Simulation summary

formula & space group & system & method & remark & smallest-magnitude principal value of the ²⁹Si hyperfine tensor [MHz] & ²⁹Si A-tensor principal component of second-largest magnitude [MHz] & largest-magnitude principal component of A(²⁹Si) [MHz] \\
\hline
diamond cubic Si & Fd-3m & Ta on Si's site, charge 0, spin 1/2, about D2d symmetry, nucleus: Si with 4 Si at 2.35 to 2.36 Å, 3.88 Å from the atom with the most spin, mean of 4 alike & hybrid DFT (HSE06) & the isotropic part lacks core polarization & -0.97 & -1.30 & -1.30 \\